DFT results

According to DFT-LDA, Al$_{5}$GaP$_{5}$As (space group Pmm2, orthorhombic) (remark: doubtful: it includes the strain energy of another functional's geometry) has an energy of formation of -0.57 eV/atom.